Computed values

freestanding (110)-oriented Hf0.5Zr0.5O2 thin film 8 cation layers thick, cut from the ferroelectric orthorhombic Pca2_1 phase, polar axis along c, alternating Hf and Zr planes, 3 H2O adsorbed per 37 Å² surface cell on each side
functional: one-shot HSE06 on r2SCAN+rVV10 orbitals and geometries
remark: not checked against measurements; sensitive to the arrangement of H
ΔIP vs. bare film (bulk VBM reference, mean of both surfaces): -0.31 eV

antipolar Pbca ZrO2 (011) slab in vacuum (8 cation layers), planes indexed using lattice constants 10.1, 5.3, 5.1 Å, after adsorption of 3 H2O on each face of the 74 Å² cell
functional: one-shot HSE06 on r2SCAN+rVV10 orbitals and geometries
remark: not checked against measurements; sensitive to the arrangement of H
ΔIP vs. bare film (bulk VBM reference, mean of both surfaces): -0.14 eV

slab model of the tetragonal HfO2 (101) surface (P42/nmc, free-standing, 5 cation layers), planes indexed using lattice constants 3.6, 3.6, 5.2 Å, after adsorption of 4 H2O on each face of the 45 Å² cell
functional: one-shot HSE06 on r2SCAN+rVV10 orbitals and geometries
remark: not checked against measurements; it may have no barrier to the lower form; some molecules are loosely bound and turn easily; sensitive to the arrangement of H; only metastable
ΔIP vs. bare film (bulk VBM reference, mean of both surfaces): -1.30 eV

free-standing rutile (P42/mnm) TiO2(110) slab with 4 cation layers, (2×1) surface cell, 2 × (O → NH) substitution per face per 38 Å²
functional: one-shot HSE06 on r2SCAN+rVV10 orbitals and geometries
remark: not checked against measurements; sensitive to the arrangement of H
ΔIP vs. bare film (bulk VBM reference, mean of both surfaces): -1.63 eV